Simulation summary

The reaction O-H* + MoO2Cl2 → O-MoO2Cl* + HCl (first ligand exchange) on amorphous InGaZnO4 surface bearing 6.9 OH groups per nm² (in-plane supercell area 1.16 nm²) was studied in transition-state theory on ωB97M-V//r²SCAN+rVV10 (remark: r2SCAN+rVV10 missed its lab check on barriers; one patch of a glass that a learned potential made; the products lie above the transition state), where its log10 of the rate constant of crossing the barrier in s⁻¹ (from the adsorbed state, 100 °C) equals 1.5, its log10 of the rate constant of crossing the barrier in s⁻¹ (from the adsorbed state, 200 °C) equals 3.8, its log10 of the rate constant of crossing the barrier in s⁻¹ (from the adsorbed state, 300 °C) equals 5.4 and its log10 of the rate constant of crossing the barrier in s⁻¹ (from the adsorbed state, 400 °C) equals 6.5.

The reaction Zn-O-H* + HfCl4 → Zn-O-HfCl3* + HCl (next cycle's ligand exchange; following O-H* + ZnMe2 → O-ZnMe* + CH4 and then O-ZnMe* + H2O → O-Zn(OH)* + CH4; the grafted Zn is bonded to one O and one OH of the surface) on α-cristobalite SiO2(101) with 4.9 Q3 silanols (single Si-OH) per nm² (in-plane supercell area 1.63 nm²) was studied in transition-state theory on RPBE//r²SCAN+rVV10 (remark: r2SCAN+rVV10 missed its lab check on barriers; the products lie above the transition state), where its log10 of the rate constant of crossing the barrier in s⁻¹ (from the adsorbed state, 100 °C) equals -1.6, its log10 of the rate constant of crossing the barrier in s⁻¹ (from the adsorbed state, 200 °C) equals 1.6, its log10 of the rate constant of crossing the barrier in s⁻¹ (from the adsorbed state, 300 °C) equals 3.7 and its log10 of the rate constant of crossing the barrier in s⁻¹ (from the adsorbed state, 400 °C) equals 5.1.

Within transition-state theory on rev-vdW-DF2//r²SCAN+rVV10, the reaction SiH3Cl(g) → SiH2Cl* + H* (dissociative adsorption) at the two atoms of one dimer (bare Ge and bare Ge) on 2×1-reconstructed clean Si(001) (in-plane supercell area 2.36 nm²) (remark: r2SCAN+rVV10 missed its lab check on barriers) is found to have a log10 of the rate constant of crossing the barrier in s⁻¹ (from the adsorbed state, 800 °C) of 8.9 and a log10 of the rate constant of crossing the barrier in s⁻¹ (from the adsorbed state, 1000 °C) of 9.3.

Within transition-state theory on r²SCAN+rVV10, the reaction NH2* → NH* + H* (ligand's decomposition on a metal; following NH3 → NH2* + H) on bare Ru(0001) (1.01 nm² cell) is found to have a log10 of the rate constant of crossing the barrier in s⁻¹ (100 °C) of 5.6, a log10 of the rate constant of crossing the barrier in s⁻¹ (200 °C) of 7.2, a log10 of the rate constant of crossing the barrier in s⁻¹ (300 °C) of 8.2 and a log10 of the rate constant of crossing the barrier in s⁻¹ (400 °C) of 8.9.

Within transition-state theory on r²SCAN+rVV10, the reaction ZnEt* → Zn* + Et* (further dissociation; following ZnEt2 → ZnEt* + Et*; the grafted Zn is bonded to three Ir of the surface) on adsorbate-free Ir(111) (in-plane supercell area 1.02 nm²) (remark: not checked against measurements) is found to have a log10 of the rate constant of crossing the barrier in s⁻¹ (100 °C) of 7.3, a log10 of the rate constant of crossing the barrier in s⁻¹ (200 °C) of 8.1, a log10 of the rate constant of crossing the barrier in s⁻¹ (300 °C) of 8.7 and a log10 of the rate constant of crossing the barrier in s⁻¹ (400 °C) of 9.0.

The ligand transfer F* + AlCl(CH3)2 → Cl* + AlF(CH3)2, which hands Cl to a top Hf atom (originally bonded to 6 F) on amorphous HfF4 (1.39 nm² cell) was studied in transition-state theory on HSE06-D3(BJ)//r²SCAN+rVV10 (remark: r2SCAN+rVV10 missed its lab check on barriers; a barrierless path may exist; a ligand has nearly transferred in the adsorbed state; a lower path may exist; much of the barrier may be the way back from a partly reacted state; one site of one small amorphous model; the products lie above the transition state), where its log10 of the rate constant of crossing the barrier in s⁻¹ (from the adsorbed state, 150 °C) equals 1.9, its log10 of the rate constant of crossing the barrier in s⁻¹ (from the adsorbed state, 250 °C) equals 4.1 and its log10 of the rate constant of crossing the barrier in s⁻¹ (from the adsorbed state, 350 °C) equals 5.7.

The reaction Si2H5* + H* → SiH2* + SiH4(g) (elimination from an adsorbed fragment; the group's SiH3 leaves with the other site's H) at two neighbouring atoms of a step's edge (Si-Si2H5 and Si-H) on otherwise H-passivated Si(001)-2×1 surface with non-rebonded SB steps (in-plane supercell area 4.73 nm²) was studied in transition-state theory on HSE06-D3(BJ)//r²SCAN+rVV10 with a ωB97M-V cluster correction (remark: not checked against measurements), where its log10 of the rate constant of crossing the barrier in s⁻¹ (400 °C) equals -7.7, its log10 of the rate constant of crossing the barrier in s⁻¹ (600 °C) equals -2.9, its log10 of the rate constant of crossing the barrier in s⁻¹ (800 °C) equals 0.1 and its log10 of the rate constant of crossing the barrier in s⁻¹ (1000 °C) equals 2.2.

The etch step (*Ge)GeCl3 + *Ge-Cl → *Ge-*Ge + GeCl4(g), where the two that stay were already bonded before the step (GeCl4 leaving, with a neighbour's Cl; once the site has reacted with 2 HCl) on Ge(100)-(2×1) surface with every surface dimer terminated by one Cl per atom (1.28 nm² slab cell) was studied in transition-state theory on RPBE//r²SCAN+rVV10 (remark: r2SCAN+rVV10 missed its lab check on barriers; includes the strain of a crowded layer), where its log10 of the rate constant of crossing the barrier in s⁻¹ (25 °C) equals 7.2, its log10 of the rate constant of crossing the barrier in s⁻¹ (250 °C) equals 9.9 and its log10 of the rate constant of crossing the barrier in s⁻¹ (600 °C) equals 11.4.

Within transition-state theory on rev-vdW-DF2//r²SCAN+rVV10, the reaction H* + H* → H2(g) (recombinative desorption) at neighbouring atoms of two dimers in one row (Si-H and Si-H) on otherwise pristine Si(001)-2×1 surface except for one C atom located just underneath the site (in-plane supercell area 2.36 nm²) (remark: r2SCAN+rVV10 missed its lab check on barriers; a bare dimer is flat rather than buckled in some state; a state with two lone dangling bonds may have a lower, spin-polarized form) is found to have a log10 of the rate constant of crossing the barrier in s⁻¹ (400 °C) of -4.2, a log10 of the rate constant of crossing the barrier in s⁻¹ (600 °C) of -0.1, a log10 of the rate constant of crossing the barrier in s⁻¹ (800 °C) of 2.5 and a log10 of the rate constant of crossing the barrier in s⁻¹ (1000 °C) of 4.3.

The reaction SiH3(NiPr2) → SiH3* + NiPr2* (dissociative adsorption) on bare Mo(110) (1.12 nm² cell) was studied in transition-state theory on r²SCAN+rVV10 (remark: this method missed its lab check on barriers; a lower path may exist), where its log10 of the rate constant of crossing the barrier in s⁻¹ (from the adsorbed state, 100 °C) equals 7.6, its log10 of the rate constant of crossing the barrier in s⁻¹ (from the adsorbed state, 200 °C) equals 8.8, its log10 of the rate constant of crossing the barrier in s⁻¹ (from the adsorbed state, 300 °C) equals 9.5 and its log10 of the rate constant of crossing the barrier in s⁻¹ (from the adsorbed state, 400 °C) equals 10.1.

Within transition-state theory on rev-vdW-DF2//r²SCAN+rVV10, the reaction Si2H6(g) → SiH3* + SiH3* (dissociative adsorption; SiH3 goes to the As atom and SiH3 to the Si atom) at the two atoms of one dimer (bare Si and bare As) on Si(001)-(2×1) with all other surface sites capped by H (in-plane supercell area 2.36 nm²) (remark: r2SCAN+rVV10 missed its lab check on barriers) is found to have a log10 of the rate constant of crossing the barrier in s⁻¹ (from the adsorbed state, 800 °C) of 10.5 and a log10 of the rate constant of crossing the barrier in s⁻¹ (from the adsorbed state, 1000 °C) of 10.8.

Within transition-state theory on r²SCAN+rVV10, the reaction N-GaMe2* + NH3 → N-GaMe(NH2)* + CH4 (co-reactant's ligand exchange; following N-H* + GaMe3 → N-GaMe2* + CH4; the grafted Ga is bonded to one N and one NH2 of the surface) on GaN(10-10), with one NH2 on each top Ga and one H on each top N (0.99 nm² cell) (remark: this method missed its lab check on barriers) is found to have a log10 of the rate constant of crossing the barrier in s⁻¹ (from the adsorbed state, 300 °C) of -3.5 and a log10 of the rate constant of crossing the barrier in s⁻¹ (from the adsorbed state, 400 °C) of -1.0.